Task: estimate the HSE06 result for N interstitial near the amorphous HfO2/amorphous InGaZn4O7 interface (0.6 Å into the amorphous HfO2 from interface 2, bonded to 3 O at charge +5, bonded to 1 Hf + 1 In + 1 O + 1 Zn at charge -1) (remark: one site in one model; a metastable level; includes a wider rearrangement of the stack; this method missed its lab check).
Answer: vertical level above valence band of amorphous InGaZn4O7 (charge 0 to +1) 1.01 eV, relaxation energy after the vertical transition (charge 0 to +1) 1.40 eV and mass-weighted displacement ΔQ between the charge states (+1/0) 5.2 amu^½ Å

Task: estimate the rev-vdW-DF2 result for the loss of one H atom from adsorbed CH3C(O)2CHC(CH3)O to the Rh(100) surface, leaving CH3C(O)2CHC(CH2)O* and H* (remark: this method missed its lab check).
Answer: activation barrier from the adsorbed reactant 0.17 eV